DFT results

| compound | space group | functional | L* | a* (CIELAB colour) | CIELAB b* (+ yellow, − blue) | chroma in the CIE L*a*b* colour space |
|---|---|---|---|---|---|---|
| tetragonal Nb-V-Sn compound NbV2Sn | P4/mmm, tetragonal | DFT-r2SCAN | 80 | 1 | 3 | 3 |
| Sr2Pt3Ge | R-3m | DFT-r2SCAN | 82 | 1 | 8 | 8 |
| Ni2PtAl3 | P4/mmm | DFT-r2SCAN | 69 | 2 | -9 | 9 |
| orthorhombic Sn4Sb3Se | Cmmm, orthorhombic | r2SCAN+rVV10 | 90 | -1 | -2 | 2 |
| Y3PdGe3 | C2/m | DFT-r2SCAN | 72 | -1 | 0.00 | 1 |
| tetragonal V-Co-Ni compound V2CoNi | P4/mmm, tetragonal | DFT-r2SCAN | 83 | -2 | 2 | 3 |
| orthorhombic silver gold germanide Ag2Au3Ge | Cmmm, orthorhombic | DFT-r2SCAN | 87 | 1 | 7 | 7 |
| LaRhAl5 | P4/mmm | DFT-r2SCAN | 77 | 2 | -2 | 3 |
| orthorhombic Y-Ag-In compound Y2AgIn2 | Amm2, orthorhombic | DFT-r2SCAN | 74 | 3 | 2 | 3 |
| orthorhombic Cu-Zn-Ga compound Cu5Zn7Ga | Imm2, orthorhombic | DFT-r2SCAN | 92 | -1 | 2 | 2 |
| Ti2RuPd | P4/mmm | DFT-r2SCAN | 73 | 3 | -4 | 5 |
| YPtAl4 | Cmcm | DFT-r2SCAN | 80 | 2 | 0.00 | 2 |
| orthorhombic Y2ScRhGa3Ge2 | Amm2, orthorhombic | DFT-r2SCAN | 76 | 2 | -4 | 4 |
| orthorhombic Zr-Ag-Al compound Zr2Ag2Al | Cmmm, orthorhombic | DFT-r2SCAN | 79 | 0.00 | -1 | 1 |
| tetragonal calcium ruthenium germanide CaRu2Ge2 | I4/mmm, tetragonal | DFT-r2SCAN | 72 | 1 | 4 | 4 |
| Pt3Cu2Au | P-3m1 | DFT-r2SCAN | 85 | 0.00 | 5 | 5 |
| CaAuAl6 | P4/mmm | DFT-r2SCAN | 80 | -4 | -3 | 5 |
| hexagonal La-Ag-In compound LaAg2In | P63/mmc, hexagonal | DFT-r2SCAN | 76 | 2 | 7 | 8 |
| VMn2Al3 | P4mm | DFT-r2SCAN | 76 | 0.00 | -2 | 2 |
| La2Ni4InP3 | P-4m2 | DFT-r2SCAN | 73 | 0.00 | 2 | 2 |
| HfFeSi2 | Pnma | DFT-r2SCAN | 79 | -1 | 6 | 6 |
| hexagonal Nb-W-Ir compound NbWIr6 | P-6m2, hexagonal | DFT-r2SCAN | 81 | 0.00 | -3 | 3 |
| tetragonal Nb-Ni-Ru-Zn compound NbNiRuZn | I-4m2, tetragonal | DFT-r2SCAN | 82 | -1 | 3 | 4 |
| orthorhombic Y-Ni-Pd compound Y6Ni2Pd | Immm, orthorhombic | DFT-r2SCAN | 80 | -1 | 5 | 5 |
| tetragonal Sc-Ni-Ag compound ScNi2Ag | P4/mmm, tetragonal | DFT-r2SCAN | 83 | 0.00 | 4 | 4 |
| trigonal V10Si6B | P-31m, trigonal | DFT-r2SCAN | 77 | 0.00 | 3 | 3 |
| Sc2CoCu | P4/mmm | DFT-r2SCAN | 72 | 3 | 2 | 3 |
| SrGaGe | P3m1 | DFT-r2SCAN | 72 | -6 | 5 | 7 |
| cubic Dy-Cu-Ag compound DyCu4Ag | F-43m, cubic | DFT-r2SCAN | 82 | -5 | 7 | 8 |
| orthorhombic BaY2AgAu2In3 | Amm2, orthorhombic | DFT-r2SCAN | 79 | 3 | -1 | 4 |
| tetragonal La-Sc-Pd compound LaSc2Pd | P4/mmm, tetragonal | DFT-r2SCAN | 82 | 0.00 | -1 | 1 |
| monoclinic calcium zinc germanide CaZn4Ge2 | P2/m, monoclinic | DFT-r2SCAN | 81 | -1 | -4 | 4 |